DFT results

crystal, theory, shortest nearest-neighbour distance across the interface [Å], interfacial dipole energy [eV]
P63/mmc Ti3Al(10-10) on Pbcm PbO(100), r²SCAN+rVV10, 1.81, 1.12
"ZrRu (110) (Pm-3m)/GaN (11-20) (P63mc), fit 2", r²SCAN+rVV10, 2.11, -0.0721
YPt2 (110) (Fd-3m)/GaSb (110) (F-43m), r²SCAN+rVV10, 2.44, -0.0376
"Im-3m Mo(110) on Fm-3m CaO(100), fit 2", r²SCAN+rVV10, 2.03, 2.86